Calculated properties

Calculations on Ag2AuSnTe4 [I-42m, no. 121] with r2SCAN+rVV10 yield a N(E_F) of 0.46 per eV per atom.